First-principles data

DD-r2SCANH predicts that Li substituting for Na (6-fold site) in Na2ZnGe2S6 (Cc) (1 in 8) has a calculated widest gap near the Fermi level of 4.251 eV and a calculated gap between filled and empty levels of 4.251 eV. Measurements on undoped Na2ZnGe2S6 (Cc) find a band gap of 3.25 eV.